Computed values

Task: estimate the HSE06 result for Co_Pt (4-fold site) in ZnPt3Sr2Ge4 (P-4m2) (16.7% Co).
Answer: DOS within ~0.4 eV of EF 0.350 states/eV per atom

Task: estimate the HSE06 result for Y3LaCa3Te8 (R-3m).
Answer: DOS within ~0.4 eV of EF 0.293 states/eV per atom

Task: estimate the PBEsol result for Cr2ZrHf2N5 (R-3m).
Answer: DOS within ~0.4 eV of EF 0.378 states/eV per atom, near-EF spin polarization 9.92 % and maximum spin magnetic moment on a single atom 2.150 Bohr magnetons

Q: What does PBEsol give for a neutral Sn-on-Au antisite (9-fold site) in BaAu2AlSn (P4/nmm) (30-atom cell) (remark: doubtful: a label or description may not fit the structure that was computed)?
A: The DOS within ~0.4 eV of EF is 0.503 states/eV per atom.